First-principles data

[r2SCAN-L] CdHg₆SeTe₄S₂ (space group Cm) (remark: doubtful: it includes the strain energy of another functional's geometry): alloy formation enthalpy from the Imm2 parent compounds CdHg₆SeTe₆ and CdHg₆SeS₆ = 8.313 meV per atom